Crystal; Symmetry; System; Functional; Remark; Result
cubic Sc2O3; -; -; r2SCAN meta-GGA; -; total magnetic moment per atom 0.00 Bohr magnetons per atom
Ti3TeS5; P3m1, No. 156; -; r2SCAN meta-GGA; -; total magnetic moment per atom 0.00 Bohr magnetons per atom
Sc2Mn3Fe; Cmcm, No. 63; -; r2SCAN meta-GGA; the magnetic order is undecided; total magnetic moment per atom 0.58 Bohr magnetons per atom
CdGe2O5; P-1; -; HSE06 hybrid DFT; -; computed direct gap E_g^dir 3.86 eV
MnNi5; Cmmm; (131) surface; r2SCAN meta-GGA; -; γ_surf 2.15 J m⁻²
ZrTi3N4; Cmmm, No. 65; -; GGA-PBEsol; -; incompressibility 288 GPa
La4Ag2O; I4/mmm; -; r2SCAN meta-GGA; -; total magnetic moment per atom 0.00 Bohr magnetons per atom
SmMn2Ge2; I4/mmm, No. 139; -; r2SCAN meta-GGA; -; E_f -0.62 eV atom⁻¹
La2Co3RuGe4; P-4m2, No. 115; -; PBEsol+DMFT at 600 K with a fixed double counting, paramagnetic; -; "gap in the paramagnetic DMFT spectral function 0.0 eV; mass enhancement m*/m from DFT+DMFT 1.51; Sommerfeld parameter γ per f.u. in dynamical mean-field theory (DMFT) 38.2 mJ/(mol K²); DMFT instantaneous local magnetic moment 1.464 μ_B; long-lived local magnetic moment (DMFT) 0.44 μ_B"
perovskite LaLuO3; -; -; r2SCAN meta-GGA; -; E_f -3.78 eV atom⁻¹
Sc6Ni2In; Immm, No. 71; temperature: 300; Boltzmann equation in PET-MAD, on a structure that the potential relaxed and DFT didn't; "without scattering by electrons; metallic, and in good metals electrons carry most of the heat; the lattice part leaves out scattering by electrons, so may be too high"; "average κ_L at room temperature (MLIP, BTE) 1.92 W m⁻¹ K⁻¹; largest eigenvalue of the κ_l tensor at room temperature (MLIP + BTE) 2.02 W m⁻¹ K⁻¹; LTC in the most thermally resistive direction at room temperature from the phonon Boltzmann equation with MLIP force constants 1.73 W m⁻¹ K⁻¹; ratio of maximum to minimum directional lattice thermal conductivity at room temperature from the Boltzmann transport equation with a machine learning interatomic potential 1.17; isotopically pure mean κ_L at room temperature (MLIP, BTE) 1.92 W m⁻¹ K⁻¹; κ_L along a at room temperature (MLIP, BTE) 2.00 W m⁻¹ K⁻¹"
Ba4SbAsO; I4mm; -; r2SCAN meta-GGA; -; computed band gap E_g 0.99 eV
SrLaMgRuO6(001); Pc, No. 7; -; r2SCAN meta-GGA; may be polar; γ_surf 1.45 J m⁻²
Mn3FeS6; R-3, No. 148; -; the RPA on formation and cohesion (on r²SCAN's orbitals); from α-Mn; formation energy E_f at the RPA level -0.74 eV atom⁻¹
YCrTeO6; P-31c; start: r²SCAN; spin-polarised G₀W₀@r²SCAN (with r²SCAN+U's spin-orbit coupling added); -; "QP gap E_g (G0W0/r2SCAN, with spin-orbit interaction) 4.32 eV; conduction band edge spin splitting (r2SCAN+G0W0 with SOC) 0.00 eV; E(lowest empty d) − E_CBM (G₀W₀/r²SCAN + SOC) 0.33 eV"
CrP2O7; P21, No. 4; -; HSE06 hybrid DFT; -; total magnetic moment per atom 0.20 Bohr magnetons per atom